Computed values

[r²SCAN] InGaZnO₄ in the amorphous state, O atom (bonded to 2 In and 1 Ga; 2.99 Å from the defect) at interstitial H (charge -1; as H on metal; nearest metals Zn at 1.7 Å, In at 1.9 Å, Zn at 2.7 Å, In at 2.9 Å and Ga at 3.3 Å) (remark: such values missed their lab check; a learned potential made the glass; usually not the lowest form at this charge; includes a lasting rearrangement of the glass): C_Q(¹⁷O) = 5.90 MHz, EFG asymmetry parameter η = 0.23